Simulation summary

Compound & Space group & System & Method & Remark & Result \\
\hline
gas-phase dissociative ionization e⁻ + YH(tBu)2 → YH(tBu)⁺ + tBu + 2 e⁻ & - & - & ωB97M-V//ωB97X-D3(BJ) & not checked against measurements & thermodynamic threshold energy at 0 K 7.89 eV \\
4H-carborundum & - & Va$_\text{Si}$–C$_\text{Si}$ complex, h and k Si sites, moment 2 μB for q = 0 and 3 μB for q = -1, metastable structure for q = 0 & HSE06 & may be a broken-symmetry spin state; the spin is unsure; such values missed their lab check & Franck–Condon relaxation energy in charge state 0 after a vertical transition from charge state -1 0.24 eV; Huang–Rhys factor for lattice relaxation after the charge-state change -1 → 0, evaluated in charge state 0 3.5; effective phonon frequency ħΩ for charge state 0 in the 0/-1 configuration coordinate diagram 55 meV; Franck–Condon relaxation energy in charge state -1 after a vertical transition from charge state 0 0.23 eV; Huang–Rhys factor for lattice relaxation after the charge-state change 0 → -1, evaluated in charge state -1 3.4; effective phonon frequency ħΩ for charge state -1 in the 0/-1 configuration coordinate diagram 54 meV \\
bixbyite indium sesquioxide & - & H$_\text{i}$–N$_\text{O}$ complex, total magnetic moment 1 μB for q = +1 and 0 μB for q = 0, metastable configuration at q = 0 & HSE06 & one charge is never the lowest (negative U); such values missed their lab check & Franck–Condon relaxation energy in charge state +1 after a vertical transition from charge state 0 0.95 eV; Huang–Rhys factor for lattice relaxation after the charge-state change 0 → +1, evaluated in charge state +1 29; effective phonon frequency ħΩ for charge state +1 in the +1/0 configuration coordinate diagram 28 meV; Franck–Condon relaxation energy in charge state 0 after a vertical transition from charge state +1 1.14 eV; Huang–Rhys factor for lattice relaxation after the charge-state change +1 → 0, evaluated in charge state 0 29; effective phonon frequency ħΩ for charge state 0 in the +1/0 configuration coordinate diagram 36 meV \\
a shorted capacitor of wurtzite Al0.67Sc0.33N (0001) between Ir(111) electrodes & - & 8 cation planes thick, ordered alloy with zigzag chains of the rarer cation, fcc Ir strained to fit the film, abrupt single-domain model, polarized from bottom to top, with one N vacancy in the outermost layer at the bottom interface, one per 55 Å², neutral cell, planes counted from the interface that the polarization points away from & r2SCAN+rVV10 & not checked against measurements & defect-induced band-edge shift in cation plane 1 (referenced to E$_F$) -0.29 eV; defect-induced band-edge shift in cation plane 2 (referenced to E$_F$) -0.11 eV; defect-induced band-edge shift in cation plane 3 (referenced to E$_F$) -0.04 eV; defect-induced band-edge shift in cation plane 4 (referenced to E$_F$) -0.03 eV; defect-induced band-edge shift in cation plane 5 (referenced to E$_F$) -0.04 eV; defect-induced band-edge shift in cation plane 6 (referenced to E$_F$) -0.03 eV \\
AlH$_3$Cl adsorbed on Al/Cu-terminated η2-CuAl(001) (axes b < c < a) & - & - & RPBE//rev-vdW-DF2 & the same calculation in rev-vdW-DF2 missed its lab check & formation energy relative to Al(s), HCl(g) and H$_2$(g) -2.18 eV \\
N diffusion toward the bulk at the Ru(10$\bar{1}$0) surface & - & N overlayer of areal density 4.3 nm⁻² (3 atoms per cell), most weakly held atom penetrating from its optimal site no more than 2.15 Å beneath the surface to its optimal site 2.15 to 4.3 Å beneath it, remainder left adsorbed & RPBE on rescaled rev-vdW-DF2 geometries & not checked against measurements & overall energy barrier without zero-point correction 2.07 eV \\
a-Ga$_2$O$_3$ & - & O atom (of a hydroxyl; neighbours Ga at 1.89 Å (which has 4 O), Ga at 1.92 Å (4 O); H at 0.973 Å; 0.97 Å from the defect) at interstitial H (charge +1; as a hydroxyl; nearest metals Ga at 2.4 Å, Ga at 2.5 Å, Ga at 2.7 Å, Ga at 3.0 Å and Ga at 3.5 Å) & r²SCAN & not checked against measurements; a learned potential made the glass; includes a lasting rearrangement of the glass; without the cell's charged background, about 0.2 eV higher per unit of positive charge; with the core hole its sign may differ & initial-state contribution to the O 1s binding energy shift from the average over O atoms in the defect-free film 0.89 eV; O 1s BE shift (initial state only, same atom, defective minus pristine) 0.92 eV \\
the product complex of the gas-phase abstraction Co(tmeda)Cl2 + O → Co(CH3N(CH2)CH2CH2N(CH3)CH3)Cl2 + OH & - & quartet; tmeda: tetramethylethylenediamine & PW6B95-D3(BJ)//ωB97X-D3(BJ) & not checked against measurements & ΔH(298 K) relative to separated reactants -316.9 kJ mol⁻¹ \\
bare α-Al2O3(0001) & - & ordered monolayer of the phosphonic acid C7H9O3P (R-PO(OH)2 → RPO3H* + H*, R = benzyl, H* on a surface anion), 5.11 molecules per nm², 2 per cell & rev-vdW-DF2 & this kind of calculation missed its lab check; such changes were mostly too negative; protons moved, so the layer isn't quite the equation's product; the molecules pull a cation off the surface, and may etch it & surface-dipole contribution to the work function change on coating (vacuum-level step, no band bending) -0.80 eV \\
monoclinic ZrO2 & P21/c & Al on Zr's site next to Y on Zr's site, charge -1, spin 1/2, about C1 symmetry, nucleus: Zr with 7 O at 2.05 to 2.28 Å, 6.76 Å from the atom with the most spin & r2SCAN on HSE06 geometries & this charge is never the stable one; the isotropic part is numerically unsure by about 3 MHz; the isotropic part lacks core polarization; in a test radical the isotropic part was over 25% off the all-electron value & a$_{iso}$(⁹¹Zr) -1.45 MHz \\
reaction Al(dmap)(CH3)2* → Al(dmap)(CH3)* + CH3* on Al-terminated Ni2Al3(10-11) & - & dmap: 1-dimethylamino-2-propoxide & optB88-vdW//rev-vdW-DF2 & this method puts whole depositions too far uphill & reaction energy for separately adsorbed reactants and products -0.77 eV \\
HNEtMe adsorbed on Si(111), with one H on each top Si atom & - & coverage 0.87 per nm², intact & ωB97M-V//r2SCAN+rVV10 & not checked against measurements & E$_{ads}$ (negative for stable adsorption) -0.34 eV \\